First-principles data

PBEsol at r²SCAN's lattice predicts that the B-Mn pair (B_Si–Mn_i) in silicon (+1 charge state, C_3v configuration) has an average distance between the defect B and its 4 neighbouring Si atoms in a supercell of 64 lattice sites sampled at a single k-point of 2.132 angstrom.